Simulation summary

We ran r2SCAN+rVV10 on ZrO2 in the polar orthorhombic phase (space group Pca2_1, No. 29) with uncompensated V_O on 3.12% of O sites (lattice-matched to the (111) plane of the polar phase at -2% biaxial strain, in its own lowest-energy orientation, Zr32O62 supercell) and found that its mean Bader charge of Zr is 2.61 e and its mean Bader charge of O is -1.35 e.